Simulation summary

A neutral O interstitial in NbW2 (space group I4/mmm) (27-atom cell) was studied in DFT (PBE), where its density of electronic states g(E) within roughly 0.4 eV on either side of the Fermi level equals 0.481 states/eV per atom. Within DFT (PBE), neutral interstitial In in ordered In$_{0.2}$Al$_{0.8}$ (space group I4/mmm, no. 139) (25-atom cell) (remark: doubtful: the k-mesh, or the interpolation on it, may be too coarse) is found to have a density of electronic states g(E) within roughly 0.4 eV on either side of the Fermi level of 0.426 states/eV per atom. Within DFT (PBE), ordered Hf$_{0.75}$Ti$_{0.25}$C (space group C2/m, no. 12) is found to have a density of electronic states g(E) within roughly 0.4 eV on either side of the Fermi level of 0.147 states/eV per atom. Within DFT (LDA), Cd at the Al position (site 2 of 2) in ordered Ga$_{0.25}$Al$_{0.75}$As (space group P-3m1, no. 164) (1 in 12) is found to have a density of electronic states g(E) within roughly 0.4 eV on either side of the Fermi level of 0.347 states/eV per atom. Pd at the Cu position (next to 2 Al, 5 Cu and 5 Ru) in Ru$_{3}$Cu$_{4}$Al$_{3}$ (space group Pm, no. 6) (25% Pd) was studied in DFT (r2SCAN), where its density of electronic states g(E) within roughly 0.4 eV on either side of the Fermi level equals 0.589 states/eV per atom. A neutral Ti vacancy in Ti$_{2}$HfCN$_{2}$ (space group I4/mmm, no. 139) (30-atom cell) was studied in DFT (PBE), where its density of electronic states g(E) within roughly 0.4 eV on either side of the Fermi level equals 0.280 states/eV per atom. Within LAK, Au$_{2}$SiP$_{2}$ (space group Cmcm, no. 63) is found to have a density of electronic states g(E) within roughly 0.4 eV on either side of the Fermi level of 0.305 states/eV per atom. Within GFN1-xTB (tight binding), SnSi4C3Ge2 (space group R3m) is found to have a density of electronic states g(E) within roughly 0.4 eV on either side of the Fermi level of 0.091 states/eV per atom. Nb at the W position in WMo$_{2}$ (space group P-3m1, no. 164) (under +1.2% of biaxial strain in the (0001) plane ({111} on the underlying cubic axes), 11.1% Nb) was studied in DFT (PBEsol), where its density of electronic states g(E) within roughly 0.4 eV on either side of the Fermi level equals 0.600 states/eV per atom. Within DFT (r2SCAN), Ga at the Si position (site 4 of 4) in Ni$_{3}$IrSi$_{4}$ (space group Pm, no. 6) (1 in 16) is found to have a density of electronic states g(E) within roughly 0.4 eV on either side of the Fermi level of 0.265 states/eV per atom. Within r2SCAN+rVV10, Cd substituting for Pb (next to 13 Li and 1 Pb) in Li7Pb2 (space group Cmmm) (1 in 8) is found to have a density of electronic states g(E) within roughly 0.4 eV on either side of the Fermi level of 0.192 states/eV per atom. Within r2SCAN+rVV10, Ag at the Cu position in CuS (space group P4$_{2}$/mmc, no. 131) (1 in 16) is found to have a density of electronic states g(E) within roughly 0.4 eV on either side of the Fermi level of 0.383 states/eV per atom. Zr$_{2}$Ti$_{2}$CN$_{3}$ (space group R-3m, no. 166) was studied in DFT (r2SCAN), where its density of electronic states g(E) within roughly 0.4 eV on either side of the Fermi level equals 0.326 states/eV per atom. Within PW91, ordered W$_{0.25}$Mo$_{0.75}$C (space group P6$_{3}$/mmc, no. 194) is found to have a density of electronic states g(E) within roughly 0.4 eV on either side of the Fermi level of 0.350 states/eV per atom. Within PBE+D3(BJ), a neutral Al vacancy in Al (space group Fm-3m) (27-atom cell) (remark: doubtful) is found to have a density of electronic states g(E) within roughly 0.4 eV on either side of the Fermi level of 0.372 states/eV per atom. WGe$_{2}$ (space group I4/mmm, no. 139) was studied in DFT (PBEsol), where its density of electronic states g(E) within roughly 0.4 eV on either side of the Fermi level equals 0.292 states/eV per atom.